DFT results

Compound & System & Functional & Remark & Log10 of the rate constant of the reaction from the adsorbed state in s⁻¹ (250 °C) \\
\hline
amorphous HfO2 with 6.7 OH per nm² & reaction O-H* + HfCp(NMe2)3 → O-Hf(C5H5)(NMe2)2* + HNMe2 (HfCp(NMe2)3 = (cyclopentadienyl)tris(dimethylamido)hafnium) at a full inhibitor layer of butylamine (bound by BuNH2 + OH* → C4H10N* + H2O; 4.2 per nm²), 1.19 nm² cell, gas at 10 Pa & transition-state theory on optB88-vdW//r2SCAN+rVV10 & not checked against measurements; a higher saddle may lie on the way; from a constrained structure, not a true saddle; one patch of a glass that a learned potential made; the true top may be higher; with estimated vibrations & -21.6 \\
amorphous Si$_3$N$_4$ with 4.3×10¹⁴ cm⁻² NH$_2$ and 4.3×10¹⁴ cm⁻² NH & reaction Mo(cht)(CO)3 → Mo(cht)(CO)2* + CO (Mo(cht)(CO)3 = tricarbonyl(cycloheptatriene)molybdenum) at a full inhibitor layer of acetylacetone (enol) (bound by Hacac + NH2* → C5H7O2* + NH3; 3.4 per nm²), supercell area 1.16 nm², p$_{gas}$ = 10 Pa & transition-state theory on HSE06-D3(BJ)//r2SCAN+rVV10 & not checked against measurements; from a constrained structure, not a true saddle; its edge-sharing tetrahedra may be unusually reactive; one patch of a glass that a learned potential made; the slab has a lower form; with estimated vibrations & -48.8 \\